1. 4H-SiC(0001):H (1 ML H on the top Si layer) after substitution of 6.1 H nm⁻² by I, reaction H(surface) + HI(g) → I(surface) + H2(g), 0.98 nm² supercell: (RPA+rSE)@PBEsol//r2SCAN+rVV10 (remark: r2SCAN+rVV10 missed its lab check on metals; on the hexagonally stacked one of this polytype's two terraces) mean reaction energy (from zero up to this coverage) -0.52 eV